Computed values

## rhombohedral Zn$_3$GeO$_4$ (R3m), +0.5% (0001) biaxial strain
rev-vdW-DF2 results
remark: doubtful: the gap is so narrow that the bands may be inverted
mean electron mass: 0.16 m_e

## orthorhombic Ba$_2$BiTaO$_6$ (Amm2), at the lattice parameters of Pb$_2$BiTaO$_6$
r2SCAN+rVV10 results
remark: doubtful
mean electron mass: 3.36 m_e

## monoclinic Sc$_4$N$_3$F$_3$ (C2), +2% strain along [100], no Poisson relaxation
GGA-PBE results
mean electron mass: 1.91 m_e

## orthorhombic Sr$_2$HfTiO$_6$ (Pmm2)
GGA-PBE results
mean electron mass: 1.32 m_e

## Mg3ZnSe4 (Cmmm)
LDA+U results
mean electron mass: 0.27 m_e

## WMoSe4, sheet, +2% biaxial strain in its plane
GLLB-SC results
mean electron mass: 0.35 m_e

## monoclinic In$_3$AlN$_4$ (Pm), +0.75% (100) biaxial strain
PBE+D3 results
mean electron mass: 0.08 m_e

## orthorhombic MgPb$_2$S$_2$Se (Imm2), -3% (001) biaxial strain
GGA-PBEsol results
remark: doubtful: the gap is so narrow that the bands may be inverted
mean electron mass: 0.22 m_e

## trigonal Tl$_9$Sb$_2$AsS$_9$ (P3m1), +3% (11$\bar{2}$0) biaxial strain
RPBE results
mean electron mass: 0.71 m_e

## Cu2ScAlO4 (C2/m), -1% uniaxial strain along [010]
GGA-PBEsol results
mean electron mass: 0.68 m_e

## orthorhombic TaSbO$_5$ (Amm2)
PBEsol+U results
mean electron mass: 0.49 m_e

## ScFeCl6, sheet
GGA-PBE results
remark: doubtful
mean electron mass: 3.88 m_e

## trigonal YLuO$_3$ (P3m1)
GGA-PBEsol results
mean electron mass: 0.80 m_e

## Li6O2ClBr (P4/mmm), -2% biaxial strain in the (001) plane
TPSS results
mean electron mass: 0.43 m_e

## α-ZrNI (Pmmn)
rVV10 results
mean electron mass: 0.44 m_e

## monoclinic Si$_5$GeN$_8$ (Pm)
GGA-PBE results
mean electron mass: 0.46 m_e

## orthorhombic MgZnHgTe$_3$ (Imm2), (001) in-plane biaxial strain of +2%, no out-of-plane cell relaxation
SCAN results
mean electron mass: 0.07 m_e

## orthorhombic Ga$_2$SiO$_5$ (Pnnm), (010) in-plane biaxial strain of +1%, no out-of-plane cell relaxation
GGA-PBE results
mean electron mass: 0.34 m_e

## CaZrO3 (Cm), -0.8% biaxial strain in the (010) plane
GGA-PBE results
mean electron mass: 1.20 m_e

## BaSrHf2O6 (Imm2, #44), at 20 GPa
r²SCAN results
mean electron mass: 0.60 m_e

## Pb$_3$GeSSe$_2$Te, two-dimensional (2D) nanosheet
GLLB-SC results
remark: doubtful
mean electron mass: 0.16 m_e

## monoclinic TaVNb$_2$O$_{10}$ (Cm), at a pressure of 5 GPa
GGA-PBEsol results
remark: doubtful
mean electron mass: 0.85 m_e

## rhombohedral CdMnSeTe (R3m), [0001] axis strained uniaxially by -1%
PBE+U results
remark: not the ground state
mean electron mass: 0.09 m_e

## rorisite (CaFCl) (P4/nmm)
optB88-vdW results
mean electron mass: 0.71 m_e

## trigonal Al2 Ga1 In1 N4 (P3m1, No. 156)
GGA-PBEsol results
mean electron mass: 0.22 m_e

## tetragonal Ga$_2$AlNAs$_2$ (I$\bar{4}$m2)
r²SCAN results
mean electron mass: 0.08 m_e

## wurtzite magnesium telluride, [1$\bar{1}$00] axis strained uniaxially by +3%
DFT-LDA results
mean electron mass: 0.16 m_e

## orthorhombic BaSnZr$_2$O$_6$ (Pmm2)
GGA-PBE results
mean electron mass: 0.78 m_e

## orthorhombic Ge$_4$SSe$_3$ (Pmc2$_1$), [100] axis strained uniaxially by -3%
DFT-LDA results
mean electron mass: 0.23 m_e

## orthorhombic Mg$_2$TlAlCl$_8$ (Cmmm), at a pressure of 0.5 GPa
PBE+D3 results
mean electron mass: 0.57 m_e

## orthorhombic Al$_5$NP$_4$ (Imm2), [010] axis strained uniaxially by -1.6%
PBE+D3 results
mean electron mass: 0.43 m_e

## monoclinic Zr$_2$SbAs$_3$S$_{12}$ (Pm)
r²SCAN results
mean electron mass: 0.85 m_e